rev-vdW-DF2 gives the dissociation of adsorbed HCO into adsorbed CH and O on the Al/Ru-terminated RuAl(110) surface (remark: this method missed its lab check) an activation barrier from the adsorbed reactant of 0.51 eV.

RPBE//rev-vdW-DF2 predicts that the reaction SiH3N(CH3)2* → SiH2N(CH3)2* + H* on Si-terminated tetragonal MoSi2(112) precovered with 3.6 (Cp) per nm² (supercell area of 1.65 nm²) (remark: the layer rearranges into a higher form than its reference, and a lower one may exist; the search may have missed a lower arrangement of the layer; the reactant is unbound in this method, so this means little) has an activation barrier from the adsorbed reactant of 1.97 eV.

rev-vdW-DF2 gives the dissociation of adsorbed Al(CH3)3 into adsorbed Al(CH3)2 and CH3 on the Al/Ni-terminated NiAl(110) surface bearing 2.1 PF3 per nm² (supercell area of 0.94 nm²) (remark: this method missed its lab check on clean surfaces' barriers) an activation barrier from the adsorbed reactant of 0.12 eV, an energy of the transition state relative to the gas-phase reactant of -0.75 eV and an energy of the transition state less that on the clean surface, both relative to the gas of 0.03 eV.

rev-vdW-DF2 gives adsorbed CH2OH → adsorbed HCHO + adsorbed H on θ-CuAl2(101) with Al/Cu termination (remark: this method missed its lab check) an activation barrier from the adsorbed reactant of 0.61 eV.

rev-vdW-DF2 predicts that the reaction Ni(iPr-amd)2* → Ni(CH3CH(CH3)NC(CH2)NCH(CH3)CH3)(iPr-amd)* + H* on Ni/Si-terminated NiSi(111) precovered with 1.3 N(CH3)2 per nm² (1.54 nm² cell, iPr-amd: N,N'-diisopropylacetamidinate) (remark: this method missed its lab check on clean surfaces' barriers; the layer rearranges into a higher form than its reference, and a lower one may exist) has an activation barrier from the adsorbed reactant of 1.12 eV.

r2SCAN+rVV10//rev-vdW-DF2 predicts that the reaction Hf(cyclo[CCHCHCHCH])Cp(NH)* → Hf(cyclo[CCHCHCHCH])(NH)* + (Cp)* on Hf/N-terminated HfN(100) (remark: the same calculation in rev-vdW-DF2 missed its lab check) has an activation barrier from the adsorbed reactant of 0.76 eV.

RPBE//rev-vdW-DF2 gives the formation of adsorbed 1,3-cyclohexadiene and H* from cyclo[CH2CH2CH2CHCHCH]* on Pt(111) (chd: 1,3-cyclohexadiene) an activation barrier from the adsorbed reactant of 0.99 eV.

RPBE//rev-vdW-DF2 gives the reaction Ni(CH3)Cl* → NiCl* + CH3* on Ni(111) an activation barrier from the adsorbed reactant of 0.51 eV.

RPBE//rev-vdW-DF2 predicts that the decomposition SiI3OCH(CH3)2* → CH3CH(CH3)O* + SiI3* on Si/Ti-terminated C54-structured TiSi2(131) (axes a < b < c) (remark: an adsorbate has partly split; it probably has a faster way to split) has an activation barrier from the adsorbed reactant of 0.42 eV.

r2SCAN+rVV10//rev-vdW-DF2 predicts that CH3CHCHC(CH3)O* → CH3CCHC(CH3)O* + H* on Al/Cu-terminated η2-CuAl(001) (axes b < c < a) (remark: the same calculation in rev-vdW-DF2 missed its lab check) has an activation barrier from the adsorbed reactant of 1.59 eV and an energy of the transition state relative to the gas-phase reactant of -1.40 eV.

r2SCAN+rVV10//rev-vdW-DF2 gives RuO(CH2CHCHCH2)* → Ru(CH2CHCHCH2)* + O* on Ru(10-15) precovered with 8.9 O/nm² (supercell area of 1.35 nm²) (remark: the same calculation in rev-vdW-DF2 missed its lab check on clean surfaces' barriers; the layer rearranges into a higher form than its reference, and a lower one may exist; the search may have missed a lower arrangement of the layer) an activation barrier from the adsorbed reactant of 1.41 eV and a reverse activation barrier from the separately adsorbed products of 1.42 eV.

rev-vdW-DF2 gives the decomposition of surface-bound CHCHCCHCH to surface-bound CHCHCCHC and hydrogen adatom on Rh(100) (remark: this method missed its lab check) an activation barrier from the adsorbed reactant of 0.99 eV.